* Y3Pt2Ga4 [C2/m, No. 12]: PBEsol DOS within ~0.2 eV of E_F 0.370 states/eV per atom